{"formula": "Rb₂PtBrCl₃", "sg": "Amm2, no. 38", "xc": "r2SCAN+rVV10 shifted to the HSE06 gap", "index of refraction for a-polarized light (589 nm)": 1.65, "refractive index nb at 589 nm": 1.81, "n (E ∥ c, λ = 589 nm)": 1.85}
{"formula": "Sr6Bi2AsS", "sg": "P21/c", "xc": "r2SCAN+rVV10", "DOS at EF with SOC [per eV per atom]": 0.29}
{"formula": "C₁₄H₁₁Cl₂NO", "sg": "Cc, no. 9", "xc": "r2SCAN with spin–orbit coupling", "spin-orbit-induced spin splitting in the valence band [meV]": 0.00, "magnitude of the conduction-band spin splitting [meV]": 0.00}
{"formula": "HfTa₃Mo₄", "sg": "P4/mmm, no. 123", "xc": "DFT (r2SCAN)", "shortest Ta–Mo distance [angstrom]": 2.79, "shortest Hf–Mo distance [angstrom]": 2.82}